Computed values

Compound; Space group; System; Method; Remark; Result
α-cristobalite SiO2(101) with 4.9 single silanols per nm²; -; "band of the bend of OH bonded to Hf and Si (mixed with the Si-O stretch of OH bonded to Si; one mode per cell) at the reacting site after the step O-Hf(OMe)3* → O-HfH(OMe)2* + H2C=O (earlier: Hf(OMe)4 monomer binds at O-H and loses OMe as MeOH), 1.6 nm² cell"; r²SCAN+rVV10; the product may have lower forms; fraction of the band's vibrational character from the assigned motion 52 %
zinc-blende SiGe; -; V_{Ge}–V_{Ge} complex, ordered alloy, total magnetic moment 0 μB for q = 0 and 1 μB for q = -1; DD-r²SCAN; "the same atoms are lower as another defect; the spin is unsure; may be a broken-symmetry spin state; such values missed their lab check"; "Franck–Condon relaxation energy in charge state 0 after a vertical transition from charge state -1 0.16 eV; HR factor, q = 0, starting at the q = -1 geometry 9.6; effective phonon energy at charge 0, 0/-1 configuration coordinate 17 meV; Franck–Condon relaxation energy in charge state -1 after a vertical transition from charge state 0 0.21 eV; HR factor, q = -1, starting at the q = 0 geometry 11; effective phonon energy at charge -1, 0/-1 configuration coordinate 19 meV"
zinc-blende InP; #216; O_{P}–S_{P} complex, charge +1, spin 1/2, about Cs symmetry, nucleus: S with 4 In at 2.63 to 2.72 Å, part of the defect, 2.72 Å from the atom with the most spin; hybrid DFT (HSE06); this charge is never the stable one; "³³S nuclear quadrupole coupling constant 2.59 MHz; ηQ 0.76; atomic spin population (Voronoi partitioning) 0.029 electrons; s-projected spin magnetization within the atom's PAW sphere 0.004 electrons; Np↑ − Np↓ in the atom's PAW sphere 0.012 electrons; integrated d spin density inside the atomic PAW sphere 0.001 electrons"
SiO2 film on the Si(001) substrate; -; "added S atom (bonded to 1 Si at 2.05 Å; 0.6 Å into the amorphous SiO2 from the interface) at a Si dangling bond (backed by three Si, a model of the Pb1 centre) with added S (charge -1; at the interface) in a stack"; PBEsol ΔSCF on HSE06 geometries; "atoms' shifts narrowly missed their lab check; one small model of the interface"; S 2p3/2 peak position in binding energy (zero at the Si VBM, one-point experimental calibration) 159.54 eV
the reaction Mo(PF3)6* → Mo(PF3)5* + PF3* on Mo(110) precovered with 3.4 I per nm²; -; 1.75 nm² cell; rev-vdW-DF2; "this method missed its lab check on clean surfaces' barriers; a ligand is bound by another atom than usual; the barrier may be too high, as the path starts above the reactants' lowest state; only an estimate, as no saddle converged"; ETS − EIS, with the adsorbed reactant as initial state 1.88 eV
Ir(hfac)(CO)2* → Ir(hfac)(CO)* + CO* on Ir(211) at 2.2 B per nm² precoverage; -; 1.82 nm² cell, hfac: hexafluoroacetylacetonate; r²SCAN+rVV10//rev-vdW-DF2; "the same calculation in rev-vdW-DF2 missed its lab check on clean surfaces' barriers; it binds differently on the clean surface"; change in apparent activation energy relative to the clean surface, both measured from the gas phase 1.24 eV
reaction Rh(MeCp)(chd)* → Rh(cyclo[C(CH2)CHCHCHCH])(chd)* + H* on Rh(111) precovered with 5.7 NH per nm²; -; 1.57 nm² cell, chd: 1,3-cyclohexadiene; r²SCAN+rVV10//rev-vdW-DF2; "the same calculation in rev-vdW-DF2 missed its lab check on clean surfaces' barriers; the barrier may be far too high, as the path may not begin at the reactant's lowest pose; the slab's lower magnetic state isn't used; it binds differently on the clean surface"; change in apparent activation energy relative to the clean surface, both measured from the gas phase 1.25 eV
3C-SiC; #216; Co_{Si} defect, M_tot = 1 μ_B at q = 0, M_tot = 2 μ_B at q = -1, metastable state at q = -1; HISS + one-dimensional multiphonon theory with HSE06 coupling; "from an extrapolated curve; other routes probably dominate; such values missed their lab check badly, and real capture can be far faster"; direct nonradiative multiphonon hole capture cross section at T = 300 K, initial charge state -1 1.3e-19 cm²
the aqueous cleavage of the Hf-O bond of HfF3-OSi(OH)3 (a cluster model of a silicate of Hf) by HF; -; 3 further explicit waters, etchant at 1 mol/L, a path on which the metal first binds the new group; ωB97M-V/C-PCM//B3LYP-D4; "this method missed its lab check; in ωB97M-V/SMD it lies below a neighboring minimum, so is no barrier from that side; includes the metal's uptake of water; the metal may hold too few waters; forms with a further bridge, which can be much lower, were left out"; relative Gibbs energy of TS2 (hydrogen transfer, 25 °C, separated reactants as zero) -121.3 kJ mol⁻¹
clean Ru(0001); -; Ti atom (bonded to 4 O) of intact adsorbed Ti(OiPr)4, surface coverage 0.63 nm⁻²; PBEsol ΔSCF on r²SCAN+rVV10 geometries; "not checked against measurements; less sure for a transition metal in a compound"; core-level Ti 2p3/2 binding-energy shift (relative to Ti bonded to 4 O in gaseous Ti(OiPr)4, after adding the adsorbate-free surface's work function) -1.01 eV
α-PbO2-structured TiO2 with 2 In_Ti and 1 Mo_Ti substitutions in 16 formula units; -; minimum-energy configuration among those examined, symmetry P1, at zero applied stress; HSE06 on r²SCAN+rVV10 geometries; "not checked against measurements; the α-PbO2-type cell's phonons weren't tested"; computed electronic band gap 3.73 eV
BP; #216; P substituting for B at the B core of a 30° Shockley partial, Burgers vector 1/6⟨112⟩, line along ⟨110⟩, glide plane (111), core structure: glide set, with its core atoms paired along the line, one defect per 12.8 Å of line; DFT (r2SCAN); not checked against measurements; "ε(+2/+1) − E_VBM in the bulk 0.80 eV; ε(+1/0) − E_VBM in the bulk 1.17 eV"
M-phase (P21/c) Hf0.5Zr0.5O2 (001) film with 6 layers of metal ions and vacuum on both sides; -; Hf and Zr in alternate planes, 2×1 cell, bare, doped with 1 Ta for Hf and 1 N for O per 53 Å² cell, dopants in the outermost cation layer at the face with the lower vacuum level before doping; one-shot HSE06 on r²SCAN+rVV10 orbitals and geometries; "not checked against measurements; the k-mesh can miss a band edge"; "ionization potential, face with the higher vacuum level before doping 8.34 eV; ionisation energy at the face with the lower vacuum level before doping 7.47 eV; electron affinity on the side that had the higher vacuum level in the undoped film 3.66 eV; electron affinity at the face with the lower vacuum level before doping 2.80 eV; computed electronic band gap (counting any surface states) 4.67 eV"
Ni2Al3; P-3m1; interstitial P, another low site, P takes a site of Al and pushes that atom out, P next to 5 Ni and 4 Al, host Al displaced off the lattice sites, 0.19 Å from the nearest ideal Al site; DFT (r2SCAN); -; "net Bader charge of phosphorus -0.88 e; Bader atomic volume of phosphorus 17.8 Å3"
Sb-substituted InAs (F-43m, 3.12% Sb occupancy on the As site, 5.6×10²⁰ cm⁻³); -; periodic dopant array, charge state q = 0, cell fixed to the undoped r2SCAN+rVV10 lattice, no SOC; LAK on r²SCAN geometries; not checked against measurements; number of free carriers per dopant atom in the host bands 0.00
F-covered AlN(0001) (3 F per 4 topmost Al); -; "surface Al atom (bonded to 3 N, and to Cl of the adsorbate; 1.7 Å below the adsorbate-free surface's top heavy atom) beside reacted SiMe3Cl (split into C3H9Si (on F) and Cl (on Al)), surface coverage 1.00 nm⁻²"; r²SCAN ΔSCF on r²SCAN+rVV10 geometries; "its lab check passed, but had no case like this; the slab has an unscreened polarization field; the slab's own field lowers the top's lines by roughly 0.55 eV against the substrate's; other products may be lower"; "Al 2p3/2 chemical shift referenced to the substrate's own Al 2p3/2 line -0.09 eV; Al 2p3/2 CLS in the initial-state approximation, relative to the substrate peak -0.22 eV"
HfZrO4; #7; Ga_{Hf}–Ta_{Hf} complex, polar orthorhombic phase, Hf and Zr in alternate (001) planes, charge -2, atom: Ta with 7 O at 1.90 to 2.17 Å, part of the defect; r²SCAN ΔSCF; "such values missed their lab check, which had only other elements; the frozen core may make Ta's shifts 10 to 20% too large"; Ta 4f BE shift due to initial-state effects, relative to the Ta-on-Hf defect at q = +1 -1.12 eV
amorphous InGaZnO4 with 6.9 OH per nm²; -; "band of the O-H stretch of hydrogen-bonded OH bonded to Ga and In (the higher in wavenumber of 2 such; one mode per cell) at the reacting site after the step O-H* + MoO2Cl2 → O-MoO2Cl* + HCl, 1.2 nm² cell"; rev-vdW-DF2; "one small patch, and a learned potential made the glass; the product may have lower forms"; ⟨d⟩ of the stretching bonds 0.994 Å
(100) silicon substrate, originally bare with buckled dimers in a p(2×2) pattern, that has taken up 6.8 × 10¹⁴ HBr/cm²; -; recoil ejection of H from the surface, H coordinated to 1 Si of the surface, topmost atom 1.61 Å higher, H kicked straight out along the normal, lateral cell area 1.18 nm², 0 K; DFT (r2SCAN); this method missed its lab check on differences between elements' cohesive energies; unrelaxed removal energy of neutral H (all atoms fixed) 3.63 eV
hydroxylated (-111) face of monoclinic-phase HfO2 with singly coordinated OH at 2.3 nm⁻² and bridging OH at 2.3 nm⁻²; -; "band of the antisymmetric stretch of H bonded to Hf and Si (the lower in wavenumber of 2 such; one mode per cell) at the reacting site after the step O-H* + SiH3(NSi2H6) → O-SiH3* + disilazane, slab model with a cell area of 1.3 nm²"; DFT-PBEsol; "not checked against measurements; the product may have lower forms"; absolute IR intensity A per cell (E-field perpendicular to the surface) 75 km/mol
YMg2Cu9; P63/mmc; r2SCAN structure; DFT (r2SCAN); -; "(ρ₀λ)_a, constant mean free path 19.9 ×10⁻¹⁶ Ω m²; ρ₀λ product along c (constant mean free path approximation) 7.81 ×10⁻¹⁶ Ω m²; resistivity scaling figure of merit ρλ (constant-λ approximation, from orientation-averaged σ) 13.1 ×10⁻¹⁶ Ω m²"
c-BN; -; Mg_{B}–Mg_{B} complex, charge 0, spin 1, about C2v symmetry, nucleus: N with 4 B at 1.53 to 1.58 Å, 4.83 Å from the atom with the most spin, mean of 2 alike; DD-PBE0 on HSE06 geometries; probably depends on the cell's size; "isotropic ¹⁴N hfcc 2.02 MHz; ¹⁴N anisotropic hyperfine constant b (A∥ = a + 2b) 1.88 MHz; ¹⁴N nuclear quadrupole coupling constant 0.27 MHz; atomic spin population (Voronoi partitioning) 0.060 electrons"
the reaction ZrBr4* + H* → ZrBr3* + HBr* on Si-terminated ZrSi2(021) (axes c < a < b); -; -; harmonic transition-state theory on r²SCAN+rVV10//rev-vdW-DF2; "the same calculation in rev-vdW-DF2 missed its lab check on barriers; the path's real top is probably higher; only an estimate, as no saddle converged"; "base-10 logarithm of the per-site forward rate constant in s⁻¹ at 200 °C and unit coverages -9.8; base-10 logarithm of the per-site forward rate constant in s⁻¹ at 300 °C and unit coverages -5.7; base-10 logarithm of the per-site forward rate constant in s⁻¹ at 400 °C and unit coverages -2.8; log10 kb (s⁻¹ per site, unit coverages) at 300 °C 4.7"
amorphous Ga-Zn oxide (Ga:Zn = 5:1); -; O atom (neighbours Ga at 1.84 Å (which has 4 O), Ga at 1.86 Å (4 O), Zn at 1.99 Å (4 O)), defect-free, quenched sample 4, 1 eV broadening, energy scale calibrated to ZnO's measured peak; r²SCAN with half a core hole; "not checked against measurements; a learned potential made the glass"; "absolute height of the 1st of 4 peaks in the oxygen K-edge absorption spectrum 1.38 Mb; σ_abs at O K-edge peak 2 of 4 1.33 Mb; photoabsorption cross-section σ at the 3rd of 4 O K-edge peaks 0.52 Mb; O K-edge absorption cross section at the 4th of 4 peaks 0.49 Mb"
Ru solute at the CSL-matched Rh(111)‖Ti(0001) interface; -; 1.00 nm² of interface per solute atom, supercell with 16:13 surface cells, rotation angle 13.9°, in-plane strains in Ti of 1.6% and 1.6%; DFT-PBEsol; "the same calculation in r2SCAN missed its lab check; an idealized interface, with no sites tried inside the Ti; a lower structure may exist; the conductor would break within itself first"; Rice-Wang change in work of separation per solute atom, solute on the Ti fracture surface (negative if embrittling) -0.36 eV
gaseous SeHI; -; name: hydridoiodoselenium; binary-encounter-Bethe (BEB) theory on G0W0 levels//ωB97X-D3(BJ); not checked against measurements; "Maxwellian-averaged ionization rate coefficient at an electron temperature of 2 eV 6.1e-16 m³/s; Maxwellian-averaged ionization rate coefficient at an electron temperature of 3 eV 4.2e-15 m³/s; Maxwellian-averaged ionization rate coefficient at an electron temperature of 5 eV 2.3e-14 m³/s; Maxwellian-averaged ionization rate coefficient at an electron temperature of 10 eV 9.6e-14 m³/s"
zinc-blende GaP; -; V_{P} defect, μ_tot(q = +3) = 0 μB, μ_tot(q = +2) = 1 μB; DFT (r2SCAN); "one charge is never the lowest (negative U); other motions may carry the capture; one charge would lose its carrier to a band; such barriers missed their lab check, and real ones can be far lower"; non-radiative electron-capture barrier by Marcus theory, starting from charge state +3 1.57 eV
amorphous In-Ga-Zn oxide (In:Ga:Zn = 1:2:1); -; "Ga atom (bonded to 4 O; 3.81 Å from the defect) at an O vacancy with two H 2.2 and 4.7 Å away (charge +2; as one H on metal and a hydroxyl; the missing O was bonded to 2 In, 1 Ga and 1 Zn; the metals nearest to the vacant site are Zn at 2.0 Å, Ga at 2.1 Å, In at 2.5 Å, In at 2.9 Å and Ga at 3.2 Å)"; DFT (r2SCAN); "not checked against measurements; a learned potential made the glass; without the cell's charged background, about 0.2 eV higher per unit of positive charge; with the core hole its sign may differ"; "initial-state Ga 1s core-level binding energy shift relative to the Ga average in the defect-free film -0.08 eV; initial-state Ga 1s core-level shift (CLS) from the same atom's binding energy in the pristine structure -0.06 eV"
bixbyite In2O3; -; Zn_{In}–H_{i} complex, lowest-energy configuration for each charge state; hybrid DFT (HSE06); "the supercell may bias an open shell's anisotropy; not checked against measurements"; "minimum dE_f/dε over defect orientations for biaxial tensile strain in the (001) plane, q = +1, EF at the VBM -36 meV/%; maximum dE_f/dε over defect orientations for biaxial tensile strain in the (001) plane, q = +1, EF at the VBM 47 meV/%; strain derivative of the defect formation energy for uniaxial stress along [110] (tensile strain positive), charge state +1, EF at the VBM, minimum over defect orientations -19 meV/%; max. dE_f/dε over orientations (uniaxial stress ∥ [110], tensile ε > 0, q = +1, EF = E_VBM) 30 meV/%"
initially bare TiN(100), then modified (N replaced by 2 O: 2.8 per nm²); -; recoil ejection of TiO3 from the surface, kick along the outward normal to the group TiO3 as a whole with ligands that it shared with its neighbours, which has 3 Ti-N and 8 O-Ti bonds to the surface and whose Ti lies 1.64 Å below the highest atom, 0.71 nm² cell at 0 K; DFT (r2SCAN); -; average Bader charge on the bonded Ti neighbours prior to recoil 1.81 e
wurtzite GaN; -; Mn_{Ga}–Sc_{Ga} complex, charge +1, spin 3/2, about Cs symmetry, nucleus: Ga with 4 N at 1.93 to 1.97 Å, 3.19 Å from the atom with the most spin, mean of 2 alike; r²SCAN on HSE06 geometries; -; "nuclear quadrupole coupling constant (NQCC) of gallium-69 12.7 MHz; atomic spin population (Voronoi partitioning) 0.015 electrons"
bixbyite Y2O3; -; F_{O} defect, μ_tot(q = +1) = 0 μB, μ_tot(q = 0) = 1 μB; HISS; such values missed their lab check; "Franck–Condon relaxation energy in charge state +1 after a vertical transition from charge state 0 1.47 eV; HR factor, q = +1, starting at the q = 0 geometry 39; effective phonon energy at charge +1, +1/0 configuration coordinate 34 meV; effective phonon energy at charge 0, +1/0 configuration coordinate 34 meV"